Simulation summary

Q: What does DD-RSH-CAM give for a Sn_{Ge} center in rutile GeO2 (remark: a charge may not be stable; a further charge may be stable)?
A: The only stable charge is 0.00 e.

Task: estimate the r²SCAN+rVV10 result for the reaction O-Zr(C5H5)(NMe2)2* + O → O-Zr(C5H5)(NMe2)(NMeCH2)* + OH (hydrogen abstraction by a radical; following O-H* + ZrCp(NMe2)3 → O-Zr(C5H5)(NMe2)2* + HNMe2; the grafted Zr is bonded to one O of the surface) on α-cristobalite SiO2(101) with 4.9 single silanols per nm² (1.63 nm² cell).
Answer: highest occupied level of the slab (before the step, relative to vacuum) -5.35 eV, lowest unoccupied level of the slab (before the step, relative to vacuum) -1.30 eV, highest occupied level of the slab (after the step, with any gaseous product gone, relative to vacuum) -3.67 eV and lowest unoccupied level of the slab (after the step, with any gaseous product gone, relative to vacuum) -2.24 eV

Task: estimate the r2SCAN meta-GGA result for the (Zr_{Sc} + N_{O}) complex in cubic Sc2O3 [Ia-3] (q = 0, 6-fold coordinated Sc site, host Sc–O bond lengths 2.08–2.16 Å) (remark: such values missed their lab check, which had only other elements).
Answer: initial-state Sc 2p binding-energy shift from the perfect crystal (mean over 2 atoms 2.5 Å from the defect's centre) -0.27 eV, initial-state Sc 2p binding-energy shift from the perfect crystal (one atom 2.8 Å from the defect's centre) -0.32 eV and initial-state Sc 2p binding-energy shift from the perfect crystal (one atom 3.3 Å from the defect's centre) 0.06 eV

Task: estimate the r2SCAN meta-GGA result for polar orthorhombic HfO2 with Ce substituting for 12.5% of the cations ((001) film, -2% biaxial strain, one Hf28Ce4O64 SQS) (remark: not checked against measurements).
Answer: computed band gap (counting any defect levels) 2.36 eV

Task: estimate the B3LYP-D4/C-PCM result for the second transition state in the aqueous cleavage of the Si-O bond of Si(OH)2-O in the ring Si(OH)2O(SiH2O)3 (a cluster model of SiO2) by HO2⁻ (keeping its O-O bond) (3 further explicit waters, etchant at 1 mol/L, associative path; at this point: Si-O breaks).
Answer: Si-O distance (bond to the leaving group) 2.360 Å and magnitude of the imaginary frequency 202 cm-1

Q: What does r²SCAN on HSE06 geometries give for the (Al_{Si} + Al_{Si}) complex in 4H-SiC (4H polytype, charge 0, spin 1, on the quasi-cubic site of Si and the quasi-cubic site of Si, about Cs symmetry, nucleus: C with 3 Si at 1.86 Å and 1 Al at 1.97 Å, 3.26 Å from the atom with the most spin, mean of 2 alike) (remark: the ground state is unsure; probably depends on the cell's size; in a test radical the isotropic part was over 25% off the all-electron value)?
A: The isotropic ¹³C hyperfine coupling a is 4.54 MHz and the axial ¹³C hyperfine coupling b (A∥ = a + 2b) is 2.65 MHz.

Task: estimate the PBEsol on r²SCAN geometries result for a Ge_{Al} center in Ni2Al3 [P-3m1] (most favorable crystallographically distinct site, rich conditions limited only by the pure elements or spontaneous vacancies, no other intermetallics or compounds included) (remark: not checked against measurements).
Answer: solution energy (Ni-rich, Ge from bulk Ge) -0.75 eV and solution energy (Al-rich, Ge from bulk Ge) 0.28 eV

Q: What does RPBE on rescaled PBEsol geometries give for a free-standing 0.79 nm thick (0001) film of Co [P63/mmc] (4 atomic planes, ordered array of 9.6 Cl adatoms per nm² on the upper surface, at 300 K, current flow in the [11-20] direction) (remark: not checked against measurements; a lower magnetic state may have been missed; the adsorbed atoms are so close that they probably repel and overlap)?
A: The ballistic conductance per width (Fermi level shifted by -0.2 eV) is 9.28 G₀/nm, the ballistic conductance per width (Fermi level shifted by -0.1 eV) is 8.89 G₀/nm, the ballistic conductance per width (Fermi level shifted by +0.1 eV) is 9.74 G₀/nm and the ballistic conductance per width (Fermi level shifted by +0.2 eV) is 10.9 G₀/nm.

Q: What does DD-PBE0 give for interstitial chlorine in amorphous indium zinc oxide (In:Zn = 1:3) (avg. over sites) (remark: a learned potential made the glass; not checked against measurements; a lower hop is often missed; one hop doesn't show how mobile it is)?
A: The lowest single-hop barrier (charge -1, Cl moves to another place) is 1.29 eV.

Task: estimate the r²SCAN with half a core hole result for an O atom (neighbours Ga at 1.89 Å (which has 4 O), Zn at 2.00 Å (4 O), Zn at 2.04 Å (3 O), Zn at 2.11 Å (5 O); 2.8 Å from the defect) at an O vacancy (charge +2; the missing O was bonded to 1 Ga and 3 Zn; nearest metals Zn at 2.1 Å, Zn at 2.3 Å, Zn at 2.5 Å, Ga at 3.1 Å and Zn at 3.3 Å) in amorphous Ga-Zn-O with Ga:Zn = 1:2 (broadening = 1 eV, energy calibrated to expt. ZnO peak) (remark: not checked against measurements; a learned potential made the glass; includes a lasting rearrangement of the glass).
Answer: peak cross-section of the O K-edge absorption (1st of 3 peaks) 1.06 Mb, peak cross-section of the O K-edge absorption (2nd of 3 peaks) 0.93 Mb and peak cross-section of the O K-edge absorption (3rd of 3 peaks) 0.69 Mb

Q: What does optB86b-vdW give for an antiparallel-stacked HfS2 bilayer (interlayer sliding, AbC AcB → AbC BaC) (bottom-up stacking notation, uppercase anions) (remark: not checked against measurements; this method probably binds layers somewhat too strongly)?
A: The interlayer binding energy is 20.71 meV/Å², the sliding barrier is 11.67 meV per unit cell and the sliding barrier per area is 1.033 meV/Å².

Q: What does PBEsol ΔSCF on r²SCAN+rVV10 geometries give for an F atom (bonded to C; F-C 1.30 Å; one of 2 alike) of intact adsorbed hexafluorobutadiene on bare monoclinic HfO2(001) (coverage 0.95 per nm²) (remark: its lab check passed, but had no case like this; the surface is metastable, as it has a lower form; at best metastable, as a reacted form is lower; a bond of the surface opens)?
A: The core-level F 1s binding energy (from the vacuum level of the adsorbate-free surface, calibrated to one measured line) is 693.99 eV.

Q: What does r²SCAN with semicore states give for the 36 In atoms in amorphous In-Ga-O with In:Ga = 1:1 (undefected host, quenched structure no. 7) (remark: such values missed their lab check, which had only other elements; a learned potential made the glass)?
A: The mean size of the quadrupole coupling C_Q of ¹¹⁵In (over all) is 237 MHz, the mean size of the quadrupole coupling C_Q of ¹¹⁵In (over the 16 bonded to 5 O) is 252 MHz and the mean size of the quadrupole coupling C_Q of ¹¹⁵In (over the 19 bonded to 6 O) is 217 MHz.

Q: What does DD-PBE0 on HSE06 geometries give for C on O's site next to interstitial H in bixbyite In2O3 [Ia-3] (charge 0, spin 1/2, about C1 symmetry, nucleus: C with 1 H at 1.10 Å and 4 In at 2.16 to 2.48 Å, part of the defect and with the most spin) (remark: this charge is never the stable one)?
A: The isotropic ¹³C hyperfine coupling a is 57.5 MHz, the axial ¹³C hyperfine coupling b (A∥ = a + 2b) is 59.6 MHz and the net spin on the atom (in its Voronoi cell) is 0.649 electrons.

Task: estimate the HSE06 hybrid DFT result for the (La_{Hf} + Ga_{Hf}) complex in ordered Hf0.5Zr0.5O2 [Pc] (polar orthorhombic phase, Hf and Zr in alternate (001) planes, charge -1, spin 1/2, about C1 symmetry, nucleus: O with 2 Hf at 2.07 to 2.12 Å and 1 Zr at 2.15 Å, 2.62 Å from the atom with the most spin) (remark: this charge is never the stable one).
Answer: isotropic ¹⁷O hyperfine coupling a -7.14 MHz, axial ¹⁷O hyperfine coupling b (A∥ = a + 2b) -6.31 MHz, quadrupole coupling eQVzz/h of ¹⁷O 1.68 MHz, field-gradient asymmetry η 0.44, net spin on the atom (in its Voronoi cell) 0.035 electrons and net s spin on the atom (in its PAW sphere) 0.001 electrons

Q: What does r²SCAN with semicore states give for an O atom (bonded to 4 Zn at 1.92 to 2.02 Å) in amorphous Ga-Zn-O with Ga:Zn = 1:5 (undefected host, quenched structure no. 7) (remark: such values missed their lab check; a learned potential made the glass)?
A: The quadrupole coupling C_Q of ¹⁷O is -1.26 MHz.

Q: What does r2SCAN meta-GGA give for an O atom (bonded to 2 In, 1 Ga and 1 Zn; to 1 In, 1 Ga and 1 Zn without the defect; 3.95 Å from the defect) at interstitial H (charge -1; as H on metal; nearest metals Ga at 1.7 Å, Ga at 1.8 Å, Ga at 2.6 Å, Zn at 2.7 Å and In at 3.1 Å) in amorphous In-Ga-Zn oxide (In:Ga:Zn = 1:4:1) (remark: such values missed their lab check; a learned potential made the glass; usually not the lowest form at this charge)?
A: The quadrupole coupling C_Q of ¹⁷O is 2.51 MHz and the field-gradient asymmetry η is 0.70.

Task: estimate the HSE06 hybrid DFT result for Na on Mg's site next to Ti on Mg's site in MgO [Fm-3m] (charge 0, spin 1/2, about Cs symmetry, nucleus: O with 1 Ti at 2.10 Å and 5 Mg at 2.12 to 2.13 Å, 2.1 Å from the atom with the most spin, mean of 2 alike).
Answer: isotropic ¹⁷O hyperfine coupling a 0.92 MHz, axial ¹⁷O hyperfine coupling b (A∥ = a + 2b) -3.89 MHz, quadrupole coupling eQVzz/h of ¹⁷O 0.80 MHz, field-gradient asymmetry η 0.73, net spin on the atom (in its Voronoi cell) 0.027 electrons and net p spin on the atom (in its PAW sphere) 0.009 electrons

Task: estimate the rev-vdW-DF2 result for SiH3N(CH3)2(ads) on Si-terminated t-MoSi2(112) (Br precoverage = 6.5 nm⁻²) (slab cell with a surface area of 1.24 nm²) (remark: the surface itself rearranges; the layer rearranges into a higher form than its reference, and a lower one may exist; the layer has a lower arrangement that the search missed).
Answer: shortest bond from adsorbate N to surface Si 2.00 Å, longest C-N bond length within the adsorbate 1.50 Å, N-Si bond length within the adsorbate 1.85 Å and longest Si-H bond length within the adsorbate 1.49 Å

Task: estimate the PBE0-D3(BJ)//ωB97X-D3(BJ) result for the gas-phase dissociation NbCl5(NMe3) → NbCl4(NMe3) + Cl (remark: not checked against measurements).
Answer: bond dissociation energy at 0 K 2.72 eV

Q: What does detailed balance with unit sticking on r²SCAN+rVV10//rev-vdW-DF2 give for Al-terminated Al3Ti(110) with adsorbed Al(N(CH3)2)2(CH3) (remark: the same calculation in rev-vdW-DF2 missed its lab check on binding energies)?
A: The log10 of the desorption rate constant in s⁻¹ (400 °C) is -0.2.

Task: estimate the PBEsol on HSE06 geometries result for the (V_{O} + Y_{Al}) complex in sapphire (Al2O3) (charge -1, spin 1/2, about C1 symmetry, nucleus: Al with 5 O at 1.87 to 2.05 Å, 3.03 Å from the atom with the most spin) (remark: the isotropic part lacks core polarization).
Answer: isotropic ²⁷Al hyperfine coupling a -57.0 MHz and axial ²⁷Al hyperfine coupling b (A∥ = a + 2b) -1.91 MHz

Q: What does PBEsol on r²SCAN geometries give for dissolved Fe in IrO2 [P42/mnm] (chemical potentials bounded by the elemental phases or spontaneous vacancy formation, competing compounds not considered) (remark: not checked against measurements)?
A: The equilibrium activation energy of diffusion as an interstitial, from its most stable site (Ir-rich) is 3.80 eV and the equilibrium activation energy of diffusion as an interstitial, from its most stable site (O-rich) is 6.46 eV.

Task: estimate the rev-vdW-DF2 result for CH3CH2OH on Ru(0001) with 1.3 dmpd nm⁻² preadsorbed (1.59 nm² cell, dmpd: 2,4-dimethylpentadienyl).
Answer: net Bader charge on the adsorbate -0.04 e, work function change on adsorption -0.27 eV and highest harmonic wavenumber of the adsorbate 3374 cm-1

Task: estimate the ωB97X-D3(BJ) result for the gas-phase ligand exchange Al(CH3)F2 + Al(CH3)3 → Al(CH3)2F + Al(CH3)2F.
Answer: Al-C distance (new bond in the product) 1.94 Å, Al-C Mayer bond order (new bond in the product) 1.09, Al-F distance (new bond in the product) 1.67 Å, Al-F Mayer bond order (new bond in the product) 1.06 and Hirshfeld charge on the Al in the product 0.65 e

Task: estimate the optB88-vdW//rev-vdW-DF2 result for H2O2* → OOH* + H* on Ir(111) with 2.5 Me-amd per nm² (1.61 nm² cell, Me-amd: N,N'-dimethylacetamidinate) (remark: the same calculation in rev-vdW-DF2 missed its lab check on clean surfaces' barriers; any barrier to entering the layer is left out).
Answer: energy of the transition state relative to the gas-phase reactant -0.47 eV

Q: What does r²SCAN+rVV10 give for a surface O atom (bonded to 4 Zn; level with the adsorbate-free surface's top heavy atom) beside reacted ClF3 (split into ClF2 (on O and Zn) and F (on Zn)) on wurtzite (B4) ZnO with a bare (10-10) surface (coverage 0.75 × 10¹⁴ cm⁻²) (remark: other products may be lower)?
A: The shortest bond length O-Zn is 1.92 Å and the longest bond length O-Zn is 2.24 Å.

Task: estimate the rev-vdW-DF2 result for the reaction Rh(acac)(cod)* → Rh(cod)* + acac* on Rh(100) (acac: acetylacetonate, cod: 1,5-cyclooctadiene).
Answer: Rh-O distance in the transition state (breaking bond) 3.32 Å, magnitude of the transition state's imaginary frequency (rigid slab) 41 cm-1, net Bader charge on the adsorbate in the transition state -0.41 e and zero-point correction to the forward barrier 0.01 eV

Task: estimate the LDA on PBEsol geometries result for amorphous Ni45Al30N25 (a-Ni45Al30N25) (MQ structure, ferromagnetic initial magnetization) (remark: its elements have begun to separate, so it may depend on the cell's size; a learned potential made the glass).
Answer: mean size of an atom's magnetic moment 0.00 μB and largest size of an atom's magnetic moment 0.23 μB

Q: What does rev-vdW-DF2 give for the reaction SiF* → F* + Si* on Si-terminated tetragonal WSi2(112) precovered with 12.1 O per nm² (slab cell with a surface area of 1.24 nm²) (remark: this method missed its lab check on clean surfaces' barriers; the surface itself rearranges; the layer rearranges into a higher form than its reference, and a lower one may exist; an adsorbed state may be short-lived; may include a further rebuilding of the surface)?
A: The activation barrier from the adsorbed reactant is 0.51 eV.

Task: estimate the DD-PBE0 on HSE06 geometries result for a vacancy of C next to a vacancy of C in C [Fd-3m] (charge -1, spin 1/2, about Cs symmetry, nucleus: C with 3 C at 1.50 Å, 2.64 Å from the atom with the most spin) (remark: may be spin-contaminated).
Answer: isotropic ¹³C hyperfine coupling a 229 MHz, axial ¹³C hyperfine coupling b (A∥ = a + 2b) 40.6 MHz and net spin on the atom (in its Voronoi cell) 0.391 electrons

Q: What does LAK on r²SCAN geometries give for an O atom (bonded to 2 In and 1 Zn at 1.94 to 2.15 Å) in amorphous In-Ga-Zn-O (In:Ga:Zn = 5:1:6) (undefected host, quenched structure no. 7) (remark: such values missed their lab check; a learned potential made the glass)?
A: The quadrupole coupling C_Q of ¹⁷O is 4.23 MHz.